Calculated properties

Q: What does PBE give for monoclinic F1 O1 Sb1 (P2_1/m)?
A: The magnetization M is 0.00 μB per atom.

Q: What does r2SCAN give for tetragonal intermetallic Rh4AgZn5 (P4/m)?
A: The magnetization M is 0.00 μB per atom.

Q: What does r2SCAN+rVV10 give for iridarsenite (IrAs2)?
A: The magnetization M is 0.00 μB per atom.

Task: estimate the r2SCAN result for cubic intermetallic Fe3Co4Ga (Im-3m).
Answer: magnetization M 1.86 μB per atom

Task: estimate the r2SCAN result for MgCu2-type BaPd2.
Answer: magnetization M 0.00 μB per atom

Q: What does r2SCAN give for RbFeW2O8 (P-3m1)?
A: The magnetization M is 0.00 μB per atom.

Q: What does r2SCAN give for monoclinic silver zinc iron oxide (Ag2ZnFeO4) (P2/m) (remark: the magnetic order is undecided)?
A: The magnetization M is 0.50 μB per atom.

Q: What does r2SCAN give for tetragonal uranium platinum aluminum silicide (UPt2AlSi) (P4/nmm)?
A: The magnetization M is 0.00 μB per atom.

Task: estimate the HSE06 result for orthorhombic actinium copper oxide (Ac2Cu2O5) (Pmmm).
Answer: magnetization M 0.00 μB per atom

Q: What does r2SCAN+U give for CuCrF6 (R-3)?
A: The magnetization M is 0.12 μB per atom.

Q: What does r2SCAN give for K2CoPd2S4 (Fmmm)?
A: The magnetization M is 0.00 μB per atom.

Task: estimate the HSE06 result for tetragonal ordered Na0.2Li0.8F (I4/m).
Answer: magnetization M 0.00 μB per atom